Simulation summary

formula & space group & system & functional & remark & result \\
\hline
1T-hafnium disulfide & P-3m1, no. 164 & free-standing 2D crystal, 5 layers & PBE+D3(BJ) & - & ionization energy 6.2 eV \\
4H-SnSe2 & P63mc & sheet, 1 layer & PET-MAD-S 1.6+D3(BJ) (machine-learned potential) & - & cleavage energy E_cl 0.3 J m⁻² \\
ordered Mg0.5Zn0.5Te(11-20) surface & R3m, no. 160 & 6.6 Å film & HSEsol & - & ionization energy 6.0 eV \\
ordered Ba0.5Sr0.5TiO3 & Fm-3m, no. 225 & - & AM05 & - & ΔE_f -3.1 eV/atom \\
TiVO4 & Pmn21, no. 31 & - & GGA-PBE & - & density of states within about 0.4 eV of the Fermi energy 0.330 states/eV per atom; spin polarization P close to the Fermi level 93.66 %; max. atomic spin moment m_s 1.108 Bohr magnetons \\
ZnO & - & (10-10) film, about 11 Å thick & GGA-PBE & - & EA 4.9 eV \\
Fe3CoNi2 & P4/mmm & Zn substituting for Ni, 25% Zn & GGA-PBEsol & - & a 2.473 angstrom; c-axis lattice parameter 10.73 angstrom; average of the 12 shortest interatomic distances from the doping site 2.531 angstrom; volume change per atom 1.540 % \\
CuSbPCl & P3m1, no. 156 & free-standing 2D crystal, 2 layers & PBEsol+D3 & doubtful & work function φ 6.3 eV \\
magnesium iodide & - & free-standing 2D crystal & HSE & - & EA 2.4 eV \\
Li2MgPb & P63/mmc, no. 194 & neutral missing magnesium atom, 24-atom cell, from the pure elements & GGA-PBEsol & doubtful & defect formation enthalpy ΔH_f 1.0 eV \\
NaAg2 & P6/mmm, no. 191 & cadmium atom occupying a silver lattice site, 1 in 18 & GGA-PBEsol & - & density of states within about 0.4 eV of the Fermi energy 0.266 states/eV per atom \\
alpha-iron(001) surface & - & 9.8 Å film & GGA-PBEsol & - & magnetization M 2.4 μB/atom \\